Computed values

Q: What does r2SCAN meta-GGA give for Y2Co17H3 in R-3m?
A: The DOS at the Fermi level is 0.77 per eV per atom.